According to HSE, CoNiPt2 (#187) has a calculated Eg of 0.00 eV.
According to r²SCAN, Ni3Au3Ga2 (Pmmm) has a calculated Eg of 0.00 eV.